DFT results

Q: What does HSE06 give for AsSe2 [C2]?
A: The computed Eg is 1.27 eV.

Task: estimate the r²SCAN result for Y2AlRh2F15 [R-3c].
Answer: enthalpy of formation -3.24 eV atom⁻¹

Q: What does r²SCAN give for a (441)-oriented surface of Ca7Zn16GeSb16 [C2/m]?
A: The surface energy per unit area is 0.47 J m⁻².

Q: What does r²SCAN give for ordered Ba0.2Ca0.8O [I4/m]?
A: The cell volume per atom is 15.4 Å^3/atom.

Task: estimate the PBEsol result for PbHg2Sc3Hf3N5 [R3m].
Answer: cell volume per atom 14.8 Å^3/atom

Q: What does r²SCAN+rVV10 give for AgHgOF [Cmcm]?
A: The enthalpy of formation is -0.79 eV atom⁻¹.

Q: What does r²SCANh give for CaSn(SO4)3 [R3c]?
A: The net magnetization is 0.00 μ_B/atom.

Q: What does r²SCAN give for Zr5As3O [P63/mcm]?
A: The enthalpy of formation is -1.53 eV atom⁻¹.

Q: What does r²SCAN+rVV10 give for CdSe2 [Pbca]?
A: The bulk modulus K is 58 GPa.

Task: estimate the r²SCAN+U result for WO2 [P2_1].
Answer: computed hydrostatic band-gap deformation potential (∂Eg/∂ ln V) 2.17 eV, pressure coefficient of the energy gap (dE_g/dp) -9.0 meV per GPa and computed volume deformation potential of the minimum direct band gap 2.93 eV

Q: What does r²SCAN give for NiZn6Al6Ge4P12 [I-43m]?
A: The enthalpy of formation is -0.26 eV atom⁻¹.

Task: estimate the r²SCAN result for AgAuSc2O4 [P-6m2].
Answer: net magnetization 0.00 μ_B/atom